First-principles data

According to RPBE, Y at the Σ13 (431)[-111] STGB in bcc Mo (solute coverage of one atom per 1.01 nm²) (remark: the same calculation in r2SCAN missed its lab check) has a segregation energy from a substitutional site in bulk Mo (negative if bound) (most stable site) of -1.55 eV.